Simulation summary

With r2SCAN, we obtain for Ni6RhPt3 (P21/m, #11) an average Bader volume per Ni atom of 10.2 Å³, an average Bader volume per Rh atom of 14.3 Å³ and an average Bader volume per Pt atom of 16.7 Å³.